First-principles data

HSE06 hybrid DFT run on ZnGa2S4 (P-42m) finished: theoretical band gap Eg = 3.18 eV
r2SCAN meta-GGA run on MnFePt3 (C2/c) finished: mean Bader atomic volume of manganese = 9.8 Å3, mean Bader atomic volume of iron = 10.0 Å3, mean Bader atomic volume of platinum = 17.8 Å3
r2SCAN meta-GGA run on Fe5Co3 (P4/mmm) finished: average Bader charge of Fe = 0.15 e, average Bader charge of Co = -0.26 e
r2SCAN+rVV10 run on RbLiGaI3 (P21/m) finished: mean Bader atomic volume of rubidium = 29.7 Å3, mean Bader atomic volume of lithium = 4.2 Å3, mean Bader atomic volume of gallium = 25.0 Å3, mean Bader atomic volume of iodine = 54.7 Å3